formula & space group & system & theory & remark & formation enthalpy [eV/atom] \\
\hline
Mg2AuAgZnCd & P-6m2 & 1 + 1 superlattice & DFT (PBE) & - & -0.24 \\
ordered TiS0.5SeTe0.5 & Pm & - & r2SCAN+D3(BJ) & - & -1.12 \\
CdPbSeTe & R3m & - & rSCAN & doubtful: it includes the strain energy of another functional's geometry & -0.53 \\
InSe (indium monoselenide) & - & 2D sheet & PBE+D3(BJ) & - & -0.42 \\
ZnCdSeTe & P3m1 & 3 + 3 superlattice & PBE+D3(BJ) & doubtful: it includes the strain energy of another functional's geometry & -0.52 \\
ordered BaTe0.25Se0.75 & Pm-3m & - & PBE+D3 & doubtful: it includes the strain energy of another functional's geometry & -2.02 \\
InTe (indium monotelluride) & - & 2D sheet & PBE+D3 & doubtful: it includes the strain energy of another functional's geometry & -0.27 \\
MoTiSiGe & P3m1 & (1+1) SL & DFT (r2SCAN) & - & -0.28 \\
ZnAuY & I4mm & - & PW91 & - & -0.57 \\
Co2Ir2PtRu & Pm & (1+1) SL & DFT (LDA) & - & 0.06 \\
MnSSe & P2/m & - & DFT (LDA) & doubtful: it includes the strain energy of another functional's geometry & -0.48 \\
ordered Cs0.25K0.75CdSb & P2/m & - & PET-MAD-S 1.6+D3(BJ) (machine-learned potential) & - & -0.51 \\